Simulation summary

We ran PBE on orthorhombic TiSnSe4 (Imma) and found that its lowest zone-center optical phonon frequency (negative if imaginary) is 23.68 cm-1.
When hexagonal Mo3CrN4 (P-6m2) is calculated with PBE (remark: doubtful), the lowest zone-center optical phonon frequency (negative if imaginary) is 107.3 cm-1.